Computed values

Compound, Space group, Theory, Remark, Energy of formation [eV per atom]
GaAuGeSe4, "I-4, #82", DFT-PBEsol, -, -0.30
In2SSe2, R3m, rVV10, -, -0.51
Pt2GeSn, Fdd2, DFT (LDA), doubtful: it includes the strain energy of another functional's geometry, -0.53
CaPd2GeSi, P4/nmm, r²SCAN+rVV10, -, -0.74
Cd2ZnHgTe4, Pmm2, DFT-r2SCAN, -, -0.46
Co2SbO6, "P-31m, #162", r²SCAN-L, doubtful: it includes the strain energy of another functional's geometry, -1.29
AuFe2Ta3, "P4/mmm, #123", BLYP, doubtful: it includes the strain energy of another functional's geometry, -0.02
AgCl4, "C2/m, #12", LAK, doubtful: it includes the strain energy of another functional's geometry, -0.38
LaCoGa2, Cmcm, DFT-PBEsol, -, -0.51
Ga3In3PSb5, "Pm, #6", DFT-r2SCAN, -, -0.24
Sn2Hg2SSeTe2, R3m, WC, doubtful: it includes the strain energy of another functional's geometry, -0.31
Fe6N, "P-31m, #162", SevenNet-l3i5 (machine-learned potential), -, -0.07